1. m-HfO₂, Ru substitutional on Hf, charge 0, spin 1, about C1 symmetry, nucleus: Ru with 6 O at 1.92 to 2.19 Å, part of the defect and with the most spin: hybrid DFT (HSE06) (remark: not checked against measurements) ¹⁰¹Ru NQCC (eQV_zz/h) -234 MHz, electric field gradient asymmetry parameter 0.56